DFT results

Task: estimate the r²SCAN+rVV10 result for Ge$_{3}$Sb$_{4}$ (P$\bar{4}$3m, cubic).
Answer: volumetric mass density 5.76 g/cm3, formation energy ΔE$_{cp}$ relative to the most competing phases 123 meV per atom, cohesive energy 3.21 eV/atom and DOS(E$_{F}$) 0.11 per eV per atom